First-principles data

When Ba$_3$Al$_2$MoO$_9$ (No. 164) (under 6 GPa) is calculated with WC, the calculated direct gap E$_g$,dir is 1.892 eV. When Cs$_3$RbN$_6$Br$_2$ (No. 75) is calculated with PBEsol, the ΔE$_f$ is -0.77 eV atom⁻¹. We ran PBEsol on BaSrZn (No. 123) (using the BaCaZn cell parameters) and found that its room-temperature resistivity is 41.9 μΩ-cm. When Sn$_2$Ge$_3$SeTe$_4$ (No. 160) is calculated with TM (remark: doubtful: it includes the strain energy of another functional's geometry), the ΔE$_f$ is -0.19 eV atom⁻¹. When ZrPd2Mg (P63/mmc) is calculated with PET-OMAD-S (machine-learned potential) (remark: without LO-TO splitting), the highest-frequency Γ mode without LO–TO splitting is 317 cm⁻¹. We ran r2SCAN on Lu$_3$NbN$_4$ (No. 65) and found that its DOS within ~0.2 eV of E$_F$ is 0.241 states/eV per atom. We ran HSE06 on PbFeO3 (Pm-3m) and found that its calculated energy gap is 0.00 eV. We ran HSE06 on Hf$_3$Ru (No. 71) and found that its ΔE$_f$ is -0.42 eV atom⁻¹.